DFT results

With a collision-limit estimate on r2SCAN-D4//PBE0-D3(BJ), we obtain for the gas-phase reaction Nb(NtBu)Br3 → Nb(NtBu)Br2 + Br (remark: not checked against measurements) a maximum possible log10 k∞ at 200 °C, k∞ in s⁻¹ of -24.5, a maximum possible log10 k∞ at 300 °C, k∞ in s⁻¹ of -17.0 and a maximum possible log10 k∞ at 400 °C, k∞ in s⁻¹ of -11.8.